Ag3 C6 Cd1 N6 Rb1 in P312, no. 149 by r²SCAN (remark: signs depend on the cell's orientation) → Pockels coefficient (r22) -0.41 pm/V, Pockels coefficient (r41) 0.10 pm/V